Calculated properties

- MoAlGe in Fdd2, slab: large: r2SCAN (remark: −1.13 eV and −1.25 eV on other faces) meta-GGA (r2SCAN) adsorption energy for *N -1.53 eV
- Cd$_{15}$Be$_{8}$RuO$_{24}$(010) surface in P1: r2SCAN (remark: may be polar) E$_{surf}$ 0.88 J m-2
- scheelite calcium tungstate(001) surface: band alignment (HSE06, as a correction to r²SCAN+U) ΔE$_{c}$ relative to InP (HSE06) 1.23 eV, HSE06 hole injection barrier from InP 3.10 eV, HSE06 limiting barrier height from InP at the most stable surface 1.23 eV
- Ga$_{2}$Si$_{2}$O$_{7}$ in P2$_{1}$/c: HSE06 calculated direct band gap 5.86 eV, calculated E$_{g}$^SOC 5.83 eV
- Gd$_{6}$Ni$_{12}$Si$_{4}$H in Im-3m: r2SCAN mass per unit volume 8.70 g/cm³, cohesive energy per atom 5.00 eV atom⁻¹, Fermi-level density of states 0.586 per eV per atom
- ScTiN$_{2}$ in R-3m: r2SCAN bulk elastic modulus 254 GPa
- Zr4GaN2 in Cmcm: r²SCAN+rVV10 mass per unit volume 7.06 g/cm³, E$_{hull}$ (compound itself excluded from the hull) 36 meV per atom, cohesive energy per atom 6.64 eV atom⁻¹, Fermi-level density of states 0.34 per eV per atom
- Zr2Cr4Si5 in Ibam, (011) surface: r2SCAN E$_{surf}$ 1.90 J m-2
- LaY$_{2}$Ge$_{4}$ in Immm: r2SCAN mean E$_{vac}$ for a set of vacancies 0.81 eV
- alumina (Al$_{2}$O$_{3}$) in Pna2$_{1}$: r2SCAN mass per unit volume 3.77 g/cm³, E$_{hull}$ (compound itself excluded from the hull) 25 meV per atom, cohesive energy per atom 6.42 eV atom⁻¹; vs experimental value: density 3.72 g/cm³ (κ); Al2O3 (phase not stated): cohesive energy 730 kcal/mol
- Nb$_{2}$NiS$_{5}$ in Cmcm: r²SCAN+rVV10 mass per unit volume 4.27 g/cm³, E$_{hull}$ (compound itself excluded from the hull) 43 meV per atom, cohesive energy per atom 5.27 eV atom⁻¹, Fermi-level density of states 0.14 per eV per atom
- Sn$_{4}$(CO$_{3}$)I$_{6}$·H$_{2}$O in P2$_{1}$/m: r²SCAN+rVV10 mean atomic volume 24.9 Å³ per atom
- ScIn$_{3}$Te$_{6}$ in R3: r²SCAN+rVV10 mean atomic volume 31.8 Å³ per atom
- DyNi3As2 in C2/m: r2SCAN mass per unit volume 9.25 g/cm³, E$_{hull}$ (compound itself excluded from the hull) 4 meV per atom, Fermi-level density of states 0.48 per eV per atom
- Nb$_{2}$Te in P4/nmm, scheme: MBD-FI, parts: layers: HSE06+TS HSE06 exfoliation energy E$_{exf}$ with TS dispersion correction 67.0 meV Å⁻²
- YIrCu(013) surface in Imma: r²SCAN+rVV10 E$_{surf}$ 1.90 J m-2
- Sc$_{2}$ZrOs$_{2}$Cd in P-3m1: r2SCAN shear modulus 58 GPa, modulus of elasticity 153 GPa
- hcp technetium(10-11) surface: r2SCAN work function φ 4.71 eV; vs experimental value: Tc (P63/mmc): work function 4.88 eV (polycrystal)
- Hf$_{6}$C in P-31m, dilute solid solution of iridium: r2SCAN iridium heat of solution -0.04 eV, enthalpy of dissolution per Ir atom at saturation 2.39 eV, volume change per Ir solute atom -11.1 Å^3
- Ba2CdSb2 in Cmc21, (021) surface: r²SCAN+rVV10 E$_{surf}$ 0.63 J m-2
- Ag5SbS4 in Cmc21: r²SCANh calculated direct band gap 1.60 eV, mass per unit volume 6.15 g/cm³, E$_{hull}$ (compound itself excluded from the hull) 6 meV per atom; vs experimental value: band gap 1.6 eV (stephanite), density 6.25 g/cm³ (stephanite, specific gravity)
- CClF3 in Cmc21: r²SCAN+rVV10 magnetic moment per atom 0.00 μ_B/atom
- PrPdPb in P-62m: r2SCAN mean atomic volume 24.4 Å³ per atom
- TbPt2Al in Pnma: r2SCAN mean atomic volume 18.5 Å³ per atom